First-principles data

[TPSS] trigonal BAl2P2As [P3m1]: theoretical band gap = 1.06 eV
[HSEsol] monoclinic SrCF [C2/m]: theoretical band gap = 4.83 eV
[CAM-B3LYP+SOC] triclinic C16H4I4N4 [P-1]: theoretical band gap = 4.47 eV
[DD-PBE0] triclinic C20H10F8O4 [P-1]: theoretical band gap = 4.81 eV
[GW (G0W0 from r2SCAN)] InGaSSe [R3m], -1.6% biaxial strain in the (0001) plane: theoretical band gap = 2.17 eV
[DFT-LDA] monoclinic C12Cl8N4S2 [C2/m], at 2 GPa (remark: doubtful: the gap is so narrow that the bands may be crossed or inverted): theoretical band gap = 0.06 eV
[SG4] hexagonal magnesium monosulfide (MgS) [P63mc]: theoretical band gap = 3.29 eV
[r2SCAN meta-GGA] monoclinic Ta4HfC3N [Cm], +1% uniaxial strain along [100], other dimensions held: theoretical band gap = 0.00 eV
[optPBE-vdW] rhombohedral Cr2Ta5 [R-3m], +1.5% biaxial strain in the (0001) plane, other dimensions held: theoretical band gap = 0.00 eV
[revM06] rhombohedral GaTlF6 [R-3], +3% biaxial strain in the (0001) plane, other dimensions held: theoretical band gap = 7.14 eV
[GW (G0W0 from r2SCAN)] hexagonal InB2N3 [P63/m]: theoretical band gap = 3.31 eV
[HSE06 hybrid DFT] monoclinic BiSrO3 [C2/m]: theoretical band gap = 1.01 eV